According to PBEsol on HSE06 geometries, the carbon–vacancy complex (C_O–V_O) in monoclinic zirconium(IV) oxide (charge -1, spin 1/2, on the O site with 4 Zr at a mean 2.21 Å and the O site with 3 Zr at a mean 2.09 Å, about C1 symmetry, nucleus: Zr with 6 O at 2.10 to 2.30 Å and 1 C at 2.19 Å, 6.19 Å from the atom with the most spin) (remark: hardly checked against measurements for such a metal; the orbital term is left out, and may be large; the isotropic part lacks core polarization) has an anisotropic component (A∥ − A_iso)/2 of the ⁹¹Zr hyperfine tensor of -1.43 MHz.